First-principles data

Within PBEsol, gold-site nickel in SnAuMg2 [No. 123] (1 of 8 replaced) is found to have a ΔE_sub of 1.1 eV. Within MACE-MPA-0 (machine-learned potential), cobalt-site copper in CoMn3 [No. 221] (1 of 8 replaced) is found to have a ΔE_sub of 1.3 eV. Silicon-site gallium (9-fold site) in RuScSi [No. 189] (1 of 9 replaced) was studied in PBEsol, where its ΔE_sub equals 0.7 eV. Within r2SCAN, Cu substituting for Ni (next to 4 Mn and 8 Ni) in MnNi6Ga [P4/mmm] (1 in 24) is found to have a ΔE_sub of 0.3 eV. Nickel-site palladium (next to 3 Al, 1 Cu, 3 Ni and 4 Ti) in Al2CuNi3Ti2 [No. 156] (1 of 12 replaced) was studied in r2SCAN, where its ΔE_sub equals -0.1 eV. Pt substituting for Co in CoNi3Cu4 [P-4m2] (1 in 4) was studied in PET-OMat-S (machine-learned potential), where its ΔE_sub equals -0.7 eV. Nickel-site manganese in Ni3Mg2As [No. 166] (1 of 12 replaced) was studied in r2SCAN, where its ΔE_sub equals 0.4 eV. Within r2SCAN, arsenic-site silicon (site 1 of 2) in ordered Ga0.5Al0.5As0.75Sb0.25 [No. 35] (1 of 12 replaced) (remark: doubtful) is found to have a ΔE_sub of 1.8 eV. Phosphorus-site silicon (site 3 of 4) in Ga2In5P4As3 [No. 8] (1 of 12 replaced) was studied in SevenNet-l3i5 (machine-learned potential), where its ΔE_sub equals 1.2 eV. Ga substituting for Zn in BeZnS2 [I-42d] (1 in 8) was studied in MS-B86bl (remark: doubtful: it includes the strain energy of another functional's geometry), where its ΔE_sub equals 1.8 eV. Within optB88-vdW, boron-site silicon in In2BNP2 [No. 156] (1 of 4 replaced) (remark: doubtful: it includes the strain energy of another functional's geometry) is found to have a ΔE_sub of -0.4 eV. Within PBEsol, phosphorus-site silicon in ordered chalcopyrite SnZnP2 (1 of 16 replaced) is found to have a ΔE_sub of 1.4 eV. Within HSE06, aluminum-site rhenium in A15 AlNb3 [No. 223] (1 of 8 replaced) is found to have a ΔE_sub of -0.5 eV. Cobalt-site calcium in full-Heusler Co2MnSi (1 of 16 replaced) was studied in PET-OMat-S (machine-learned potential), where its ΔE_sub equals 4.0 eV. Sulfur-site arsenic (site 6 of 8) in SnTi2HfS8 [No. 156] (1 of 24 replaced) was studied in rVV10 (remark: doubtful), where its ΔE_sub equals 2.1 eV. Within PET-OMat-S (machine-learned potential), yttrium-site lanthanum (next to 7 Pd) in CuPd3Y4 [No. 25] (1 of 16 replaced) is found to have a ΔE_sub of 0.2 eV. Ta substituting for Nb in HfNb2Mo3 [P4/mmm] (1 in 8) was studied in r²SCAN+SOC (remark: doubtful: it includes the strain energy of another functional's geometry), where its ΔE_sub equals -0.1 eV. Lanthanum-site zirconium in Al3IrLa [No. 107] (1 of 5 replaced) was studied in vdW-DF-C09 (remark: doubtful: it includes the strain energy of another functional's geometry), where its ΔE_sub equals 1.1 eV. Li substituting for C in rhombohedral graphite (C) [R-3m] (1 in 64) was studied in r2SCAN (remark: doubtful: it includes the strain energy of another functional's geometry), where its ΔE_sub equals 6.5 eV. N substituting for O in MoOCl4 [I4] (1 in 4) was studied in rVV10, where its ΔE_sub equals 4.2 eV. Within PBEsol, zinc-site magnesium in ZnHf4N3 [No. 194] (1 of 6 replaced) is found to have a ΔE_sub of 0.6 eV. Within PET-OMat-S (machine-learned potential), sulfur-site selenium in ZnCu2SiS2Te2 [No. 42] (1 of 8 replaced) is found to have a ΔE_sub of 0.2 eV. Scandium-site manganese (site 1 of 3) in Sc5Mg [No. 187] (1 of 20 replaced) was studied in PBEsol, where its ΔE_sub equals 0.7 eV. Within PET-OMat-S (machine-learned potential), tin-site germanium in SnNbTi2 [No. 131] (1 of 8 replaced) is found to have a ΔE_sub of -0.3 eV. Within r²SCAN+D3(BJ)-ATM+SOC, mercury-site germanium in wurtzite-stannite HgCu2SiS4 (1 of 4 replaced) (remark: doubtful: it includes the strain energy of another functional's geometry) is found to have a ΔE_sub of 0.7 eV. Within PBEsol, indium-site lead (6-fold site) in Bi3In3S8 [No. 166] (1 of 6 replaced) is found to have a ΔE_sub of -0.2 eV. Bismuth-site lead in BiInCs2I6 [No. 148] (1 of 4 replaced) was studied in HSE06 (remark: doubtful: it includes the strain energy of another functional's geometry), where its ΔE_sub equals -0.2 eV. Ge substituting for Nb in NbB2 [P-3m1] (1 in 18) was studied in SevenNet-l3i5 (machine-learned potential), where its ΔE_sub equals 4.4 eV. Phosphorus-site sulfur (site 2 of 2) in ZrP [No. 160] (1 of 14 replaced) was studied in r²SCAN+SOC, where its ΔE_sub equals -0.3 eV. Fe substituting for Li (site 1 of 3) in Li7TaO6 [R3] (1 in 28) was studied in r2SCAN (remark: doubtful: the run may have ended in a false, metastable or unconverged electronic or spin state), where its ΔE_sub equals 4.6 eV. Within r2SCAN, Sb substituting for Co (next to 3 B) in Co23B6 [Fm-3m] (1 in 23) is found to have a ΔE_sub of 2.6 eV. Titanium-site scandium in Mo3Ti [No. 225] (1 of 8 replaced) was studied in r2SCAN, where its ΔE_sub equals 1.1 eV.